First-principles data

fluorite cadmium fluoride (Fm-3m) by HSE06+BSE -> electron–hole binding energy of the lowest direct excitonic state 0.913 eV, 589 nm refractive index with excitonic contributions included 1.662 [observed: refractive index 1.56 (at 589 nm, 298 K)]